| Crystal | Functional | Al–S internuclear separation for the new bond in the first-listed product [Å] | Mayer's bond order for the new aluminum-sulfur bond in the first-listed product | q$_{Hirshfeld}$(Al) in product 1 [e] | Length of the newly formed H–N bond in the second product [Å] | Mayer bond order (MBO) of the newly formed H–N bond in the second product |
|---|---|---|---|---|---|---|
| the gas-phase protolysis Al(N(CH3)2)3 + CH3SH → Al(N(CH3)2)2(CH3S) + HN(CH3)2 | ωB97X-D3(BJ) | 2.18 | 1.18 | 0.52 | 1.01 | 0.98 |